DFT results

Sn2Sb2Te5 [Cm, monoclinic] was studied in r2SCAN+SOC, where its formation energy equals -0.15 eV per atom.

Ti6AgTe2 [P-62m, hexagonal] was studied in SCAN, where its formation energy equals -0.33 eV per atom.

SnSi4Ge2C [Pm, monoclinic] was studied in r2SCAN, where its formation energy equals 0.28 eV per atom.

ScLa2Y [P4/mmm, tetragonal] was studied in LDA, where its formation energy equals 0.08 eV per atom.

Within N12, Zr2Al3Ge [Pmm2, orthorhombic] is found to have a formation energy of -0.46 eV per atom.

Within BLYP, TiAsH [F-43m, cubic] is found to have a formation energy of -0.06 eV per atom.

Bi2S2Se [Immm, orthorhombic] was studied in PBEsol, where its formation energy equals -0.32 eV per atom.

Within HSE06, ordered BaCaSi0.5Ge0.5Se4 [Pm, monoclinic] is found to have a formation energy of -1.50 eV per atom.